Crystal, System, Method, Remark, "Binding energy of the Co 2p3/2 photoemission line (zero at the Fermi level, calibrated using one measured line) [eV]"
clean Co(0001), "surface Co atom (bonded to 9 Co, and to F and Cl of the adsorbate; 0.2 Å above the adsorbate-free surface's top heavy atom) beside reacted ClF3 (split into Cl (on Co) and 3 × F (on Co)), surface coverage 1.19 nm⁻²", r2SCAN ΔSCF on r2SCAN+rVV10 geometries, "its lab check passed, but had no case like this; its calibration, in a metal, may not carry over; other products may be lower; about the mean of a spin-split line", 778.29